Simulation summary

crystal	symmetry	system	functional	remark	ΔEf [eV]
orthorhombic MnNiGe	-	neutral vacant manganese site (Va_Mn), 24-site supercell, all Δμ = 0 relative to the elemental phases	DFT-r2SCAN	-	1.35
Cd2HgZnSe4	Amm2, #38	neutral vacant mercury site (Va_Hg), 32-site supercell, all Δμ = 0 relative to the elemental phases	mBEEF	doubtful: it includes the strain energy of another functional's geometry	2.34
Pd5In	R32, #155	neutral vacant indium site (Va_In), supercell of 24 atoms, under palladium-rich conditions	rev-vdW-DF2	doubtful: it includes the strain energy of another functional's geometry	1.62
Bi2O2BrI	-	neutral iodine-on-bromine antisite defect (I_Br) in a sheet, 24-site supercell, all Δμ = 0 relative to the elemental phases	DFT-r2SCAN	-	0.48
HfZrCoSi2	C2/m, #12	neutral cobalt-on-hafnium antisite defect (Co_Hf), 30-site supercell, all Δμ = 0 relative to the elemental phases	DFT-r2SCAN	-	2.50
Pb7S3Se3Te	Cm, #8	neutral vacant selenium site (Va_Se) (site 2 of 3), 42-site supercell, all Δμ = 0 relative to the elemental phases	MACE-MPA-0 (machine-learned potential)	-	1.85
Ag9Zn2Al	P4/mmm, #123	neutral zinc-on-silver antisite defect (Zn_Ag) (site 2 of 4), 24-site supercell, all Δμ = 0 relative to the elemental phases	DFT-HSE06	doubtful: it includes the strain energy of another functional's geometry	0.01
WMo8	I4/mmm, #139	neutral tungsten-on-molybdenum antisite defect (W_Mo) (next to 8 Mo), supercell of 27 atoms, under tungsten-rich conditions	optB88-vdW	doubtful: it includes the strain energy of another functional's geometry	-0.01
In4GaAs3Sb2	Cm	neutral In vacancy (site 4 of 4), 30-atom cell, from the pure elements	DFT-PBEsol	doubtful	2.65
BaCdOSe	P63mc, #186	neutral interstitial cadmium (Cd_i), 32-site supercell, all Δμ = 0 relative to the elemental phases	DFT-PBEsol	-	2.48
Cd3SSe2	P63mc, #186	neutral interstitial cadmium (Cd_i), 48-site supercell, all Δμ = 0 relative to the elemental phases	optB88-vdW	doubtful: it includes the strain energy of another functional's geometry	1.75
TiTaRuAl5	P4/mmm, #123	neutral hydrogen in an interstitial position (H_i), 32-site supercell, all Δμ = 0 relative to the elemental phases	DFT-r2SCAN	-	0.24
RbAgSiF6	P312	neutral F interstitial, 27-atom cell, from the pure elements	DFT-HSE06	doubtful: it includes the strain energy of another functional's geometry	-0.72
H2HgNCl	Pmma	neutral N vacancy, 40-atom cell, from the pure elements	rVV10	-	2.66
BaTiAs2O8	P-3, #147	neutral vacant arsenic site (Va_As), 36-site supercell, all Δμ = 0 relative to the elemental phases	r²SCAN+D3(BJ)	-	7.91
SrCa3Zn8	Cm, #8	neutral nitrogen in an interstitial position (N_i), 36-site supercell, all Δμ = 0 relative to the elemental phases	DFT-PBEsol	-	-0.17
Ga6PAs2Sb3	Cm, #8	neutral phosphorus-on-gallium antisite defect (P_Ga) (next to 2 As and 2 Sb), 36-site supercell, all Δμ = 0 relative to the elemental phases	optB88-vdW	doubtful: it includes the strain energy of another functional's geometry	1.91
In7GaP8	Fmm2	neutral P vacancy (site 4 of 4), 32-atom cell, from the pure elements	DFT-r2SCAN	-	2.87
Co8Pt	I4/mmm, #139	neutral hydrogen in an interstitial position (H_i), supercell of 27 atoms, under platinum-rich conditions	DFT-HSE06	doubtful: it includes the strain energy of another functional's geometry	-0.18
SnGe11	C222, #21	neutral vacant germanium site (Va_Ge) (site 5 of 5), supercell of 24 atoms, under tin-rich conditions	WC	doubtful: it includes the strain energy of another functional's geometry	2.25
Ga3AsSb2	Pmm2	neutral Sb vacancy (site 2 of 3), 24-atom cell, from the pure elements	PET-OMat-S (machine-learned potential)	-	2.36
CoPt4Ni3Si4	Pm, #6	neutral vacant platinum site (Va_Pt) (12-fold site), 24-site supercell, all Δμ = 0 relative to the elemental phases	optB88-vdW	doubtful: it includes the strain energy of another functional's geometry	0.67
Ge11Si	P-4m2, #115	neutral vacant germanium site (Va_Ge) (site 5 of 6), supercell of 48 atoms, under germanium-rich conditions	DFT-PBEsol	-	2.18
Ti4Si3Ge	P2/m, #10	neutral titanium-on-silicon antisite defect (Ti_Si) (site 3 of 3), 32-site supercell, all Δμ = 0 relative to the elemental phases	DFT-r2SCAN	-	0.51
Y2Rh3Si	P63/mmc, #194	neutral vacant rhodium site (Va_Rh), 36-site supercell, all Δμ = 0 relative to the elemental phases	r²SCAN+SOC	doubtful: it includes the strain energy of another functional's geometry	2.57
Ba6GaSb2	P31m, #157	neutral vacant antimony site (Va_Sb), 27-site supercell, all Δμ = 0 relative to the elemental phases	SevenNet-0 (machine-learned potential)	-	2.74
Pt2S3Se	-	neutral sulfur-on-selenium antisite defect (S_Se) in a sheet, 36-site supercell, all Δμ = 0 relative to the elemental phases	WC	doubtful: it includes the strain energy of another functional's geometry	-0.24
LaScNi4	F-43m, #216	neutral scandium-on-lanthanum antisite defect (Sc_La), 24-site supercell, all Δμ = 0 relative to the elemental phases	DFT-r2SCAN	-	-0.97
LiHg2AlSe4	I-4, #82	neutral interstitial aluminum (Al_i), 40-site supercell, all Δμ = 0 relative to the elemental phases	optB88-vdW	doubtful: it includes the strain energy of another functional's geometry	1.70
AgZn5Ga4	R-3m, #166	neutral nitrogen in an interstitial position (N_i), 40-site supercell, all Δμ = 0 relative to the elemental phases	DFT-PBEsol	-	1.02
TaMo3	P4/mmm, #123	neutral vacant molybdenum site (Va_Mo) (site 1 of 4), supercell of 32 atoms, under tantalum-rich conditions	r²SCAN+SOC	doubtful: it includes the strain energy of another functional's geometry	3.47
LaZn5Ga7	C2, #5	neutral vacant zinc site (Va_Zn) (next to 7 Ga and 3 Zn), 26-site supercell, all Δμ = 0 relative to the elemental phases	DFT-HSE06	doubtful: it includes the strain energy of another functional's geometry	-0.27